Computed values

Crystal; Symmetry; System; Method; DOS within ~0.2 eV of EF [states/eV per atom]
HfSeTe; P3m1; sheet, 1 layer; r²SCAN+rVV10; 0.136